Calculated properties

[HLE17] ZrSn₃S₇Se (Pm, monoclinic), isolated sheet, 1-layer: electron effective mass m* = 0.43 m₀
[PBEsol] NiAl2O4 (I41/amd), Na substituting for Ni, 1 in 4: density of electronic states g(E) within roughly 0.4 eV on either side of the Fermi level = 0.296 states/eV per atom, DOS spin polarization near EF = -99.87 %, total magnetic moment per cell = 7 μB, largest local magnetic moment (spin contribution) = 1.702 μB
[r2SCAN] Cs₂InF₅ (P4/mmm, tetragonal): a-axis lattice constant = 6.664 Å, c-axis length = 4.247 Å
[PBEsol] LiBa₃Nb₂O₉ (P3̄m1, trigonal), neutral point defect Heᵢ, 30-atom host supercell, chemical potentials taken from the elemental phases (remark: doubtful: the cells may differ in a second way, such as a distortion that only some of them made, so their differences needn't come from the stated change): ΔEf = 0.2 eV
[LDA] OsTlOCl4 (C2/m), sheet, 1 layer: work function Φ = 6.5 eV
[HSE06] HgZnSSe(110) surface (P222₁, orthorhombic), 16.3 Å thick film: calculated Eg (direct) = 1.733 eV
[r2SCAN+rVV10+SOC] NbW₂S₃Te₃ (Cm, monoclinic), point defect Se_S (site 2 of 3), site fraction 1/9: density of electronic states g(E) within roughly 0.4 eV on either side of the Fermi level = 0.322 states/eV per atom
[r2SCAN] BaPt2GeBi (P21/m), (010) surface, 4.7 Å film: specific surface energy = 0.6 J m⁻²
[LDA] Pd₆Se₇Cl (Pm, monoclinic), distant pair (remark: doubtful: it includes the strain energy of another functional's geometry): defect–defect interaction energy (negative if attractive) = -0.047 eV
[PBEsol] NbRuCo(101̄0) surface (P6₃/mmc, hexagonal), 14.5 Å thick film: net magnetic moment μ = 0.1 Bohr magnetons per atom
[r2SCAN] V₃CrPt₄ (I4/mmm, tetragonal) (remark: doubtful): formation enthalpy = -0.6 eV per atom
[r2SCAN+D3(BJ)-ATM] In4GaP5 (I-4), (100) surface, 9.1 Å film: electron affinity = 3.4 eV